crystal & functional & remark & result \\
\hline
Fm-3m NbC(100) on Fm-3m Cu(100) & r²SCAN+rVV10 & - & W$_{sep}$ 2.35 J/m²; shortest interatomic distance across the interface 1.99 Å; work function difference (NbC minus Cu) -0.997 eV \\
P63mc InN(11-20) on Fm-3m SrF2(110), fit 3 & r²SCAN+rVV10 & - & W$_{sep}$ 0.656 J/m²; shortest interatomic distance across the interface 2.14 Å; interface dipole barrier 1.57 eV \\
R-3m Y2C(0001) on P-4m2 InGaSb2(112) [zincblende (110)] & r²SCAN+rVV10 & this method failed a lab check: work of separation & W$_{sep}$ 2.08 J/m² \\
Fm-3m Pt(110) on P6/mmm ThIr5(10-10) & r²SCAN+rVV10 & - & W$_{sep}$ 4.33 J/m²; shortest interatomic distance across the interface 2.48 Å; work function difference (Pt minus ThIr$_5$) 1.91 eV \\